{"formula": "CaInGe", "sg": "P63/mmc", "xc": "r2SCAN meta-GGA", "lattice constant a [Å]": 4.464, "lattice constant c [Å]": 17.59}
{"formula": "KNaCdPbS4", "sg": "C2", "xc": "HSE06 hybrid DFT", "median energy of the optical transitions [eV]": 6.229}
{"formula": "Sr2NiTaO6", "sg": "I4/m", "case": "neutral O vacancy (6-fold site), 40-atom cell", "xc": "r2SCAN meta-GGA", "density of states within about 0.4 eV of the Fermi level [states/eV per atom]": 0.125, "spin polarisation near the Fermi level [%]": 78.11, "net spin moment of the cell [μB]": 6, "largest spin moment on one atom [μB]": 1.409}
{"formula": "HfNi2Si2", "sg": "No. 139", "case": "Pb incorporated on the Hf sublattice, on 1 of 5 sublattice sites", "xc": "vdW-DF2", "density of states within about 0.4 eV of the Fermi level [states/eV per atom]": 0.551}